{"compound": "RbCs₃Br₄", "space_group": "Cmmm", "system": "[001] axis strained uniaxially by +1%", "method": "r2SCAN meta-GGA", "strain energy Es [meV per atom]": 0.146, "axial stress under uniaxial loading (tensile positive) [GPa]": 0.100}
{"compound": "Ga₂NP", "space_group": "R3m", "system": "[11̄00] axis strained uniaxially by -1%", "method": "PET-MAD-S 1.6 (machine-learned potential)", "strain energy Es [meV per atom]": 0.737, "axial stress under uniaxial loading (tensile positive) [GPa]": -1.583}
{"compound": "Ge₂N₂O", "space_group": "Cmc2₁", "system": "[010] axis strained uniaxially by +1%", "method": "BEEF-vdW", "strain energy Es [meV per atom]": 0.541, "axial stress under uniaxial loading (tensile positive) [GPa]": 1.415}
{"compound": "Cd2Ge2AsP3", "space_group": "C2", "system": "-2% uniaxial strain along [100]", "method": "DFT (PBEsol)", "strain energy Es [meV per atom]": 2.136, "axial stress under uniaxial loading (tensile positive) [GPa]": -1.481}
{"compound": "TiCdLiNaO₄", "space_group": "I4̄", "system": "(001)-plane biaxial strain: +3%, cell clamped out of plane", "method": "CHGNet 0.3.0 (machine-learned potential)", "strain energy Es [meV per atom]": 9.065, "mean in-plane stress (negative in compression) [GPa]": 3.231}
{"compound": "MnZn2CoSe4", "space_group": "P-42m", "system": "+1.5% uniaxial strain along [001]", "method": "MACE-MPA-0 (machine-learned potential)", "remark": "doubtful: it relaxed to a cell whose proportions differ from the given one's by over 8%", "strain energy Es [meV per atom]": 0.445, "axial stress under uniaxial loading (tensile positive) [GPa]": 0.408}
{"compound": "AlZnSbTe", "space_group": "R3m", "system": "[11̄00] axis strained uniaxially by -2%", "method": "r2SCAN meta-GGA", "strain energy Es [meV per atom]": 2.773, "axial stress under uniaxial loading (tensile positive) [GPa]": -1.521}
{"compound": "K2NiF4-type Rb2MgF4", "space_group": "I4/mmm", "system": "+2% uniaxial strain along [100]", "method": "MACE-MPA-0 (machine-learned potential)", "strain energy Es [meV per atom]": 1.217, "axial stress under uniaxial loading (tensile positive) [GPa]": 1.114}
{"compound": "sulfur (S)", "space_group": "P3₂21", "system": "+3.6% [11̄00]/[112̄0] shear strain", "method": "r2SCAN+D3(BJ)", "strain energy Es [meV per atom]": 0.630, "shearing stress (τ) [GPa]": 0.237}
{"compound": "Al₂Ga₂As₃Sb", "space_group": "C2", "system": "biaxial ε∥ = -3%, (001) plane", "method": "GFN1-xTB (tight binding)", "strain energy Es [meV per atom]": 12.15, "mean in-plane stress (negative in compression) [GPa]": -2.793}
{"compound": "1T-platinum disulfide", "system": "+1.5% [11̄00]/[0001] shear strain", "method": "r2SCAN+D3(BJ)", "strain energy Es [meV per atom]": 0.345, "shearing stress (τ) [GPa]": 0.388}
{"compound": "Pt₅Rh", "space_group": "C2/m", "system": "[100] axis strained uniaxially by +2.4%", "method": "SevenNet-0 (machine-learned potential)", "strain energy Es [meV per atom]": 2.334, "axial stress under uniaxial loading (tensile positive) [GPa]": 2.044}
{"compound": "GaIn₃As₄", "space_group": "P4̄m2", "system": "biaxial ε∥ = +0.75%, (110) plane", "method": "PET-OMAD-S (machine-learned potential)", "strain energy Es [meV per atom]": 0.613, "mean in-plane stress (negative in compression) [GPa]": 0.506}
{"compound": "SrMg2Sn2", "space_group": "I4/mmm", "system": "+2.4% uniaxial strain along [110]", "method": "MACE-MPA-0 (machine-learned potential)", "strain energy Es [meV per atom]": 2.261, "axial stress under uniaxial loading (tensile positive) [GPa]": 1.026}
{"compound": "Hf₂GeN", "space_group": "P6₃/mmc", "system": "biaxial ε∥ = +2.4%, (0001) plane", "method": "DFT-LDA", "remark": "doubtful", "strain energy Es [meV per atom]": 10.28}
{"compound": "CuPd₂Fe", "space_group": "P4/mmm", "system": "[001] axis strained uniaxially by -0.75%", "method": "MACE-MPA-0 (machine-learned potential)", "strain energy Es [meV per atom]": 0.209, "axial stress under uniaxial loading (tensile positive) [GPa]": -0.631}
{"compound": "TeSe2", "space_group": "C2", "system": "-3% uniaxial strain along [010]", "method": "r2SCAN+D3(BJ)", "strain energy Es [meV per atom]": 1.415, "axial stress under uniaxial loading (tensile positive) [GPa]": -0.554}
{"compound": "Si₇C", "space_group": "Pmm2", "system": "[010] axis strained uniaxially by -1.2%", "method": "r2SCAN meta-GGA", "strain energy Es [meV per atom]": 1.688, "axial stress under uniaxial loading (tensile positive) [GPa]": -2.622}
{"compound": "Ga₂TeSe", "space_group": "R3̄m", "system": "+4.5% [112̄0]/[11̄00] shear strain", "method": "PET-OMAD-S (machine-learned potential)", "strain energy Es [meV per atom]": 3.127, "shearing stress (τ) [GPa]": 1.000}
{"compound": "beta-beryllium oxide", "system": "biaxial ε∥ = -1%, (110) plane", "method": "Tersoff (force field)", "strain energy Es [meV per atom]": 2.665, "mean in-plane stress (negative in compression) [GPa]": -5.067}
{"compound": "Sb₄Se₄TeS", "space_group": "P2/m", "system": "(001)-plane biaxial strain: -1.5%, cell clamped out of plane", "method": "DFT-LDA", "strain energy Es [meV per atom]": 4.766, "mean in-plane stress (negative in compression) [GPa]": -1.963}
{"compound": "AgAuCl₆", "space_group": "R3̄", "system": "biaxial ε∥ = -0.5%, (0001) plane", "method": "PBEsol+D3(BJ)-ATM", "strain energy Es [meV per atom]": 0.099, "mean in-plane stress (negative in compression) [GPa]": -0.144}
{"compound": "Ba₃OS₂", "space_group": "P3̄m1", "system": "[11̄00] axis strained uniaxially by +0.8%", "method": "r2SCAN meta-GGA", "strain energy Es [meV per atom]": 0.259, "axial stress under uniaxial loading (tensile positive) [GPa]": 0.361}
{"compound": "Zr₂N₂Se", "space_group": "P6₃/mmc", "system": "biaxial ε∥ = -0.5%, (0001) plane", "method": "AM05", "strain energy Es [meV per atom]": 0.861, "mean in-plane stress (negative in compression) [GPa]": -1.702}
{"compound": "zircon-type bismuth vanadate", "system": "biaxial ε∥ = -0.8%, (001) plane", "method": "MACE-MPA-0 (machine-learned potential)", "strain energy Es [meV per atom]": 1.037, "mean in-plane stress (negative in compression) [GPa]": -1.431}
{"compound": "AlInScN₃", "space_group": "P3m1", "system": "biaxial ε∥ = +1%, (0001) plane", "method": "OFR2", "strain energy Es [meV per atom]": 2.978, "mean in-plane stress (negative in compression) [GPa]": 4.776}
{"compound": "Al₂InBN₄", "space_group": "P4̄2m", "system": "biaxial ε∥ = +1%, (001) plane", "method": "optB88-vdW", "strain energy Es [meV per atom]": 1.977, "mean in-plane stress (negative in compression) [GPa]": 3.120}
{"compound": "niobium diphosphide (NbP₂)", "space_group": "C2/m", "system": "[010] axis strained uniaxially by +3.6%", "method": "AM05", "strain energy Es [meV per atom]": 14.02, "axial stress under uniaxial loading (tensile positive) [GPa]": 7.844}
{"compound": "BaSr2ZnSi2O8", "space_group": "P-3m1", "system": "-2.25% biaxial strain in the (11-20) plane", "method": "TM", "strain energy Es [meV per atom]": 11.69, "mean in-plane stress (negative in compression) [GPa]": -6.097}
{"compound": "Al₅As₂Sb₃", "space_group": "R3̄m", "system": "biaxial ε∥ = -3%, (112̄0) plane", "method": "PET-OMAD-S (machine-learned potential)", "strain energy Es [meV per atom]": 14.48, "mean in-plane stress (negative in compression) [GPa]": -3.824}
{"compound": "Zn₃Hg₂Se₄Te", "space_group": "R3m", "system": "biaxial ε∥ = +1%, (0001) plane", "method": "BEEF-vdW", "strain energy Es [meV per atom]": 1.217, "mean in-plane stress (negative in compression) [GPa]": 0.767}
{"compound": "chalcopyrite zinc tin arsenide", "space_group": "I4̄2d", "system": "biaxial ε∥ = +0.5%, (001) plane", "method": "r2SCAN meta-GGA", "strain energy Es [meV per atom]": 0.360, "mean in-plane stress (negative in compression) [GPa]": 0.461}